Computed values

When the reaction Si-H + HCl → Si-Cl + H2 of one molecule with one Si-H bond in silicon-rich hydrogenated amorphous silicon nitride (SiN:H) with 13% H (modelled as Si52N56H16) (at one 1.48 Å bond picked for a low transition state, with the attacked Si bonded to 1 H and 3 N, and the leaving H to 1 Si, with the molecule beside it, before it reacts) is calculated with r²SCAN+rVV10 (remark: the glass is a bond-switching model), the distance from the attacked Si to the leaving H is 1.47 Å, the distance from the attacked Si to the molecule's Cl is 3.51 Å, the distance from the molecule's Cl to the transferred H is 1.34 Å and the distance from the leaving H to the transferred H is 3.82 Å.